c-BN, complex of a vacant B site and Si incorporated on the B sublattice, charge 0, spin 1, about Cs symmetry
functional: HSE06
spin population summed over all B atoms: -0.03 electrons
spin population summed over all N atoms: 2.03 electrons
spin population summed over all Si atoms: 0.00 electrons

GaN, complex of In incorporated on the Ga sublattice and B incorporated on the Ga sublattice, charge +1, spin 1/2, about C1 symmetry
functional: DD-PBE0 on HSE06 geometries
spin population summed over all B atoms: 0.00 electrons
spin population summed over all Ga atoms: -0.01 electrons
spin population summed over all In atoms: 0.00 electrons
spin population summed over all N atoms: 1.01 electrons